DFT results

## α-cristobalite SiO2(101) with 4.9 single silanols per nm², band of the Si-O stretch of OH bonded to Si (mixed with the motion of the slab's own bonds; bend of OH bonded to Si; 5 modes per cell) at the reacting site before the step Hf-O-H* + TiCl4 → Hf-O-TiCl3* + HCl (earlier: HfCl4 binds at O-H and loses Cl as HCl, then H2O replaces the grafted group's Cl with OH, releasing HCl (three times)), 1.6 nm² cell
r²SCAN+rVV10 results
remark: such values missed their lab check in r2SCAN+rVV10
intensity-weighted band centre (harmonic): 943 cm^-1
harmonic vibrational frequency upon H-to-D isotopic substitution: 920 cm^-1

## bare Cu(111), band of the bend of CH bonded to two C and Ru (the 5th highest in wavenumber of 6 such; 2 modes per cell) at the reacting site after the step RuCp2 → Ru(C5H5)* + C5H5*, 0.9 nm² cell
rev-vdW-DF2 results
remark: such values missed their lab check in r2SCAN+rVV10; the product may have lower forms
intensity-weighted band centre (harmonic): 858 cm^-1

## hydroxyl-terminated α-Al2O3(0001) (15.3 μ-OH/nm²), band of the bend of CH bonded to two C and Ru (the 2nd highest in wavenumber of 7 such; one mode per cell) at the reacting site after the step Ru(chd)(CO)3 → Ru(chd)(CO)2* + CO (chd = 1,3-cyclohexadiene), cell area 1.4 nm²
rev-vdW-DF2 results
remark: such values missed their lab check in r2SCAN+rVV10; the product may have lower forms
harmonic frequency ω: 1321 cm^-1

## amorphous Si3N4 with 4.3 NH2 and 4.3 NH per nm², band of the antisymmetric Si-C stretch of CH3 bonded to Si (mixed with the antisymmetric Si-N stretch of N bonded to three Si; the higher in wavenumber of 2 such; one mode per cell) at the reacting site after the step N-H* + SiMe3(NMe2) → N-SiMe3* + HNMe2, 1.2 nm² cell
r²SCAN+rVV10 results
remark: such values missed their lab check in r2SCAN+rVV10; one small patch, and a learned potential made the glass; the product may have lower forms; less sure, as it couples to atoms that were held
harmonic frequency ω: 721 cm^-1

## zinc-blende InP in F-43m, no. 216, Li_In center, charge -2, Td symmetry, local vibrational mode: the 2nd highest of 3, mostly of atoms other than the defect's Li, in a phonon gap
RPBE at r²SCAN's lattice results
remark: its lab check passed, but had no case like this
harmonic frequency calculated in the 64-atom host supercell with one k-point: 272 cm^-1

## amorphous InGaZnO4 with 6.9 OH per nm², band of the Si-H stretch of SiH2 bonded to two O (the higher in wavenumber of 2 such; one mode per cell) at the reacting site after the step O-H* + O-SiH3* → (O)2SiH2* + H2 (earlier: SiH3(NiPr2) binds at O-H and loses NiPr2 as HNiPr2), 1.2 nm² cell
rev-vdW-DF2 results
remark: such values missed their lab check in r2SCAN+rVV10; one small patch, and a learned potential made the glass; the product may have lower forms
harmonic frequency ω: 2147 cm^-1

## pristine Mo(110), band of the skeletal bend at N bonded to two C and two Mo (mixed with the rock of CH3 bonded to N; symmetric Mo-N stretch of N bonded to two C and two Mo; one mode per cell) at the reacting site before the step NMe2* + H* → HNMe2 (earlier: HNMe2 dissociates at a bond to H), cell area 1.1 nm²
PBEsol results
remark: such values missed their lab check in r2SCAN+rVV10
harmonic frequency ω: 498 cm^-1

## bare Ir(111), loss peak (mostly the C-H stretch of CH3 bonded to N; the 3rd highest in wavenumber of 3 such) in the infrared difference spectrum (after less before, reacting groups only, field normal to the surface, 20 cm-1 line width) of the step NMe2* + H* → HNMe2 (earlier: HNMe2 dissociates at a bond to H), 1.0 nm² cell
r²SCAN+rVV10 results
remark: such values missed their lab check in r2SCAN+rVV10; the product may have lower forms
harmonic frequency ω: 2826 cm^-1

## 4H-SiC, nearest-neighbor As_Si–Mg_Si pair, 4H polytype, charge -1, C1 symmetry, local vibrational mode: the 2nd highest of 5, mostly of atoms other than the defect's Mg, in a phonon gap
HSE06 at r²SCAN's lattice results
remark: its lab check passed, but had no case like this; the structure may be metastable in r2SCAN
harmonic frequency ω: 706 cm^-1

## hexagonal La2O3, H_i center, charge -1, D3d symmetry, local vibrational mode: the 2nd highest of 3
HSE06 at r²SCAN's lattice results
harmonic frequency calculated in the 70-atom host supercell with one k-point: 751 cm^-1

## hydroxylated (-111) face of monoclinic-phase HfO2 with singly coordinated OH at 2.3 nm⁻² and bridging OH at 2.3 nm⁻², band of the antisymmetric Si-Cl stretch of Cl bonded to Hf and Si (mixed with the antisymmetric Hf-O stretch of O bonded to three Hf and Si; one mode per cell) at the reacting site after the step O-H* + Si2Cl6 → O-Si(SiCl3)Cl2* + HCl (SiCl3 = trichlorosilyl), cell area 1.3 nm²
PBEsol results
remark: such values missed their lab check in r2SCAN+rVV10; the product may have lower forms
harmonic frequency ω: 390 cm^-1

## 2H-AlN, nearest-neighbor Hf_Al–H_i pair, charge 0, Cs symmetry, local vibrational mode: the highest of 3, mainly a stretch of Hf-H
r²SCAN results
harmonic frequency ω: 1887 cm^-1
wavenumber ν̃ in the harmonic approximation for ²H on the defect's H site: 1345 cm^-1

## wurtzite GaN, nearest-neighbor Ca_Ga–P_N pair, charge 0, C3v symmetry, local vibrational mode: the highest of 2, 2-fold degenerate, in a phonon gap
PBEsol at r²SCAN's lattice results
remark: its lab check passed, but had no case like this
harmonic frequency ω: 449 cm^-1

## ordered Hf0.5Zr0.5O2 in Pc, no. 7, nearest-neighbor Si_Hf–Sr_Hf pair, polar orthorhombic phase, Hf and Zr in alternate (001) planes, charge -2, C1 symmetry, local vibrational mode: the 3rd highest of 3, mainly a stretch of O-Si
PBEsol at r²SCAN's lattice results
remark: its lab check passed, but had no case like this; may lie within the host's longitudinal optical band
harmonic frequency ω: 792 cm^-1

## CaF2 in Fm-3m, no. 225, nearest-neighbor O_F–V_F pair, charge -1, C2v symmetry, local vibrational mode: the highest of 3
HSE06 at r²SCAN's lattice results
harmonic frequency ω: 481 cm^-1

## p(2×2)-O on Ru(0001) at a quarter monolayer in hcp hollows, band of the rock of CH3 bonded to N (mixed with the antisymmetric N-C stretch of CH3 bonded to N; the lower in wavenumber of 2 such; 12 modes per cell) at the reacting site after the step Ti(NMe2)4 → Ti(NMe2)3* + NMe2*, cell area 1.0 nm²
r²SCAN+rVV10 results
remark: such values missed their lab check in r2SCAN+rVV10; the product may have lower forms
intensity-weighted band centre (harmonic): 1094 cm^-1
harmonic vibrational frequency upon H-to-D isotopic substitution: 866 cm^-1

## cubic GaSb, nearest-neighbor Si_Sb–Te_Sb pair, charge 0, Cs symmetry, local vibrational mode: the highest of 3
RPBE at r²SCAN's lattice results
harmonic frequency calculated in the 64-atom host supercell with one k-point: 362 cm^-1

## monoclinic ZrO2 in P21/c, no. 14, nearest-neighbor Ge_Zr–Si_Zr pair, charge 0, C1 symmetry, local vibrational mode: the 2nd highest of 2, mainly a stretch of O-Si
PBEsol at r²SCAN's lattice results
remark: its lab check passed, but had no case like this
harmonic frequency ω: 841 cm^-1

## zincite (ZnO), nearest-neighbor Na_Zn–Si_Zn pair, charge +1, C1 symmetry, local vibrational mode: the 3rd highest of 4
PBEsol at r²SCAN's lattice results
remark: its lab check passed, but had no case like this
harmonic frequency ω: 790 cm^-1

## diamond-cubic Ge, nearest-neighbor Bi_Ge–P_Ge pair, at the measured lattice, charge 0, C3v symmetry, local vibrational mode: the only one, 2-fold degenerate
HSE06 results
harmonic frequency calculated in the 64-atom host supercell with one k-point: 376 cm^-1

## W(110), with half a layer of O in threefold hollows (2×1), band of the W-O stretch of O bonded to Hf and two W (one mode per cell) at the reacting site after the step HfCl4 → HfCl3* + Cl*, 1.1 nm² cell
PBEsol results
remark: such values missed their lab check in r2SCAN+rVV10; the product may have lower forms
harmonic frequency ω: 416 cm^-1

## alpha-quartz GeO2 in P3121, no. 152, nearest-neighbor Al_Ge–Si_Ge pair, charge -1, C1 symmetry, local vibrational mode: the 3rd highest of 11
r²SCAN results
remark: its lab check passed, but had no case like this; may lie within the host's longitudinal optical band
harmonic frequency ω: 998 cm^-1

## rutile-phase SnO2(110), clean, band of the antisymmetric Sn-O stretch of O bonded to Hf and three Sn (the lower in wavenumber of 2 such; one mode per cell) at the reacting site after the step HfCl4 → HfCl3* + Cl*, cell area 1.3 nm²
PBEsol results
remark: such values missed their lab check in r2SCAN+rVV10; the product may have lower forms; less sure, as it couples to atoms that were held
harmonic frequency ω: 492 cm^-1

## clean, 2×1-reconstructed (001) face of silicon, band of the antisymmetric Ge-H stretch of GeH2 bonded to two Ge (mixed with the antisymmetric Ge-H stretch of GeH2 bonded to Ge; one mode per cell) at the reacting site after the step Ge2H6(g) → Ge2H5* + H* (at the two atoms of one dimer (bare Si and bare Ge)), cell area 2.4 nm²
PBEsol results
remark: the product may have lower forms
harmonic frequency ω: 2075 cm^-1